Computed values

Formula & Symmetry & System & Functional & Remark & Result \\
\hline
GaZn3Sr3 & P-1 & Cu at the Zn position (next to 2 Zn), 1 out of 12 & r2SCAN & - & density of states within about 0.4 eV of the Fermi level 0.623 states/eV per atom \\
AgPd2Se4 & I4_1/amd & - & HSE06 & - & density of states within about 0.4 eV of the Fermi level 0.411 states/eV per atom \\
CuY8Se7 & I4/mmm & - & r2SCAN & - & density of states within about 0.4 eV of the Fermi level 0.427 states/eV per atom \\
MoTaHf2Si2 & Pmc2_1 & Nb at the Ta position, 1 out of 4 & PBEsol & - & density of states within about 0.4 eV of the Fermi level 0.312 states/eV per atom \\
CoIrScB2 & I-4m2 & neutral Sc vacancy, 25 atoms per supercell & AM05 & - & density of states within about 0.4 eV of the Fermi level 0.498 states/eV per atom \\
Sn2FeZr3Hf3 & P-62m & - & LDA & - & density of states within about 0.4 eV of the Fermi level 0.967 states/eV per atom \\
Al6Ni3NbTa2 & Cm & - & HSE06 & - & density of states within about 0.4 eV of the Fermi level 0.456 states/eV per atom \\
Sn3TiS7Te & P3m1 & As at the S position (site 2 of 7), 1 out of 21 & HSE06+D3(BJ) & - & density of states within about 0.4 eV of the Fermi level 0.192 states/eV per atom \\
Ga5MgPt4 & Cm & - & r2SCAN & - & density of states within about 0.4 eV of the Fermi level 0.245 states/eV per atom; energy of mixing from Pt2Mg3 and Pt2Ga3 in the P-3m1 structure -44.47 meV/atom \\
Pd2AuBi & Fm-3m & - & r2SCAN+SOC & - & density of states within about 0.4 eV of the Fermi level 0.377 states/eV per atom \\
Ga4N2PAs & Cm & neutral interstitial As, 32 atoms per supercell & optPBE-vdW & - & density of states within about 0.4 eV of the Fermi level 0.170 states/eV per atom \\
Sn2Pt9Sc & P4/mmm & In at the Sn position, 1 out of 4 & r2SCAN & - & density of states within about 0.4 eV of the Fermi level 0.502 states/eV per atom \\
SnNi4Y2Ge3 & P-4m2 & neutral interstitial Ge, 30 atoms per supercell & r2SCAN & - & density of states within about 0.4 eV of the Fermi level 0.500 states/eV per atom \\
ordered Ba0.75Sr0.25Mg2 & P3m1 & neutral Sr-on-Ba antisite (next to 3 Ba, 12 Mg and 1 Sr), 36 atoms per supercell & HSE06 & - & density of states within about 0.4 eV of the Fermi level 0.667 states/eV per atom \\
fluorite-type platinum dialuminide & Fm-3m & Fe at the Pt position, 1 out of 16 & GAM & - & density of states within about 0.4 eV of the Fermi level 0.407 states/eV per atom; spin polarisation near the Fermi level -7.52 %; largest spin moment on one atom 2.002 μB \\
GaZnRh4Sc2 & P4/mmm & neutral Zn-on-Rh antisite, 32 atoms per supercell & MS-B86bl & - & density of states within about 0.4 eV of the Fermi level 0.270 states/eV per atom \\
AlZn2Y4Mg & R-3m & Sc at the Y position (14-fold site), 1 out of 16 & PBEsol & - & density of states within about 0.4 eV of the Fermi level 0.863 states/eV per atom \\
InAuSc & P-62m & neutral Au vacancy (next to 6 In and 3 Sc), 27 atoms per supercell & r2SCAN & - & density of states within about 0.4 eV of the Fermi level 0.403 states/eV per atom \\
Rh4Co5 & I4/mmm & - & r2SCAN & - & density of states within about 0.4 eV of the Fermi level 0.988 states/eV per atom; spin polarisation near the Fermi level -45.32 %; largest spin moment on one atom 2.099 μB \\
Y3CaSi8 & P-4m2 & neutral Si vacancy (site 1 of 4), 24 atoms per supercell & HSE06 & - & density of states within about 0.4 eV of the Fermi level 0.268 states/eV per atom \\
Ir3Ca2O8 & R-3m & neutral Ir vacancy, 26 atoms per supercell & PBEsol & - & density of states within about 0.4 eV of the Fermi level 0.657 states/eV per atom \\
Cu6SnO8 & Fm-3m & neutral Cu interstitial, 30-atom cell & HSE12s & doubtful: the run may have ended in a false, metastable or unconverged electronic or spin state & density of states within about 0.4 eV of the Fermi level 0.363 states/eV per atom \\
MnSr3N3 & P6_3/m & B at the N position, 1 out of 12 & PBEsol & - & density of states within about 0.4 eV of the Fermi level 0.443 states/eV per atom; spin polarisation near the Fermi level 47.65 %; net spin moment of the cell 3.357 μB; largest spin moment on one atom 0.866 μB \\
Nb5Se4 & I4/m & Re at the Nb position (7-fold site), 1 out of 15 & r2SCAN & - & density of states within about 0.4 eV of the Fermi level 0.548 states/eV per atom \\